First-principles data

According to PBEsol, a neutral Ti vacancy (site 3 of 3) in TiCu2Al in P4mm (48-atom cell, from the pure elements) has a defect formation energy of 3.04 eV.